Computed values

ZnAuNi2 (P4/mmm); DFT-PBEsol (remark: without LO-TO splitting); highest optical phonon frequency at Γ 246 cm-1
Pb2Co2Ir2FeMn (P-4m2); PET-OMat-S (machine-learned potential); E_form 0.29 eV atom⁻¹
Ni4Co (Immm); DFT-PBEsol; DOS near EF (about ±0.2 eV) 1.314 states/eV per atom; near-EF spin polarization -75.50 %; largest on-site spin moment 1.704 Bohr magnetons
Ni3CoPd2Ir2Si4 (Fmm2), +1.5% shear strain between [010] and [100]; DFT-HSE06; calculated band gap Eg 0.00 eV
AgBa2SbO6 (I4/m), +1.2% uniaxial strain along [001]; DFT-PBEsol; volume per atom 14.5 Å³/atom
Sn2W (Fddd), on the lattice of CrSn2; DFT-HSE06; calculated band gap Eg 0.00 eV
Pd5Bi (Cmme); DFT-r2SCAN; DOS near EF (about ±0.4 eV) 0.698 states/eV per atom
CuAgIrBr6 (R3), +2.4% biaxial strain in the (0001) plane, other dimensions held; r2SCAN+D3(BJ); DOS near EF (about ±0.2 eV) 0.713 states/eV per atom; near-EF spin polarization -74.96 %; largest on-site spin moment 0.379 Bohr magnetons; strain energy Es 8.072 meV per atom; average in-plane stress (σxx + σyy)/2 (tensile > 0) 2.025 GPa
TlGaSTe (P3m1); vdW-DF3-opt1; DOS near EF (about ±0.2 eV) 0.141 states/eV per atom
Al3Co3MoTa (Pmm2); DFT-r2SCAN; volume per atom 13.6 Å³/atom
MnHfSb (P4/nmm); DFT-HSE06; calculated band gap Eg 0.00 eV
C7H8S (P21), at 6 GPa; rMS-RPBEl (remark: doubtful); CBM effective mass 1.73 m₀